DFT results

Formula, System, Theory, Remark, Result
"SiH3(NMe2) adsorbed on bare Ge(100), with buckled dimers (p(2×2))", "undissociated, 0.78 molecules/nm²", r2SCAN+rVV10, this method missed its lab check, adsorption energy (negative if bound) -1.44 eV
TiBr4 on α-cristobalite SiO2(101) with 4.9 single silanols per nm², "undissociated, 0.61 molecules/nm²", rev-vdW-DF2//r2SCAN+rVV10, the same calculation in r2SCAN+rVV10 missed its lab check, adsorption energy (negative if bound) -0.53 eV
"EtI adsorbed on Ru(0001), with a quarter layer of O in hcp hollows (2×2)", "coverage 0.99 per nm², intact", r2SCAN+rVV10, not checked against measurements, adsorption energy (negative if bound) -1.42 eV
C2H2 adsorbed on Ir(211), -, RPBE//rev-vdW-DF2, the same calculation in rev-vdW-DF2 missed its lab check, adsorption energy (negative if bound) -2.56 eV; formation energy (against CH4(g) and H2(g)) 1.98 eV
"SiH3(NMe2) adsorbed on AlN(0001), with NH2 on three in four of the top Al atoms and NH3 on the rest", "undissociated, 1.00 molecules/nm²", ωB97M-V//r2SCAN+rVV10, not checked against measurements; the slab has an unscreened polarization field, adsorption energy (negative if bound) -0.56 eV
"MeCHO adsorbed on hydroxylated monoclinic HfO2(-111), with 2.3 terminal OH and 2.3 bridging OH per nm²", "coverage 0.76 per nm², intact", r2SCAN+rVV10, not checked against measurements; a bond of the surface opens, adsorption energy (negative if bound) -1.46 eV
O3 adsorption complex on an isolated two-dimensional WSe2 single layer, "undissociated, 0.66 molecules/nm²", HSE06-D3//r2SCAN+rVV10, "not checked against measurements; the gap nearly closes, so it's sensitive to the cell and method", adsorption energy (negative if bound) -0.21 eV
"CH3Cl adsorbate on Mo3Si(110), Si-terminated", -, rev-vdW-DF2, this method missed its lab check, "adsorption energy (negative if bound) -0.52 eV; formation energy (against CH4(g), HCl(g) and H2(g)) 0.33 eV"
CH3NC(CH3)NCH2 adsorbed on Ni/Si-terminated NiSi(111), -, optB88-vdW//rev-vdW-DF2, the same calculation in rev-vdW-DF2 missed its lab check, "adsorption energy (negative if bound) -3.28 eV; formation energy (against CH4(g), NH3(g) and H2(g)) 2.75 eV"
PH3 adsorbed on Si(111)-(1×1)-Cl with monolayer Cl termination of the top Si atoms, "undissociated, 0.87 molecules/nm²", rev-vdW-DF2//r2SCAN+rVV10, not checked against measurements, adsorption energy (negative if bound) -0.13 eV
"PCl3 adsorbed on bare TiSi2(001), Strukturbericht type C54", "undissociated, 0.64 molecules/nm²", rev-vdW-DF2, "not checked against measurements; the thin slab distorts; the surface is metastable, as it has a lower form; at best metastable, as a reacted form is lower in r2SCAN+rVV10", adsorption energy (negative if bound) -1.31 eV
C2H2 adsorbed on Si-terminated tetragonal WSi2(112), -, rev-vdW-DF2, this method missed its lab check, adsorption energy (negative if bound) -2.27 eV; formation energy (against CH4(g) and H2(g)) 2.23 eV
HCOOH on CH2CHCH2-precovered Rh(111) (3.0 CH2CHCH2/nm²), in-plane cell area 1.01 nm², RPBE//rev-vdW-DF2, the same calculation in rev-vdW-DF2 missed its lab check on clean surfaces, adsorption energy (negative if bound) 0.47 eV
"Si(OEt)4 adsorbed on Mo(110), with half a layer of O in threefold hollows (2×1)", "undissociated, 0.89 molecules/nm²", vdW-DF2, "not checked against measurements; at best metastable, as a reacted form is lower in r2SCAN+rVV10", adsorption energy (negative if bound) -1.22 eV
H adatom on hydroxylated monoclinic ZrO2(-111) with 4.5 bridging OH per nm², surface coverage 0.75 /nm², r2SCAN+rVV10, not checked against measurements; a bond of the surface opens, adsorption energy (negative if bound) -0.98 eV; adsorption energy (against half a free H2 molecule) 1.35 eV
"SnMe(NMe2)3 adsorbed on hydroxylated α-Al2O3(0001), with 15.3 bridging OH per nm²", "undissociated, 0.73 molecules/nm²", ωB97M-V//r2SCAN+rVV10, not checked against measurements, adsorption energy (negative if bound) -1.17 eV